Compound	Space group	System	Theory	Volume per atom [Å³/atom]
VHfAgO5	C2/c, no. 15	-	DFT-PBEsol	14.5
GeSi2	I-4m2	+2.4% uniaxial strain along [001]	GFN1-xTB (tight binding)	22.9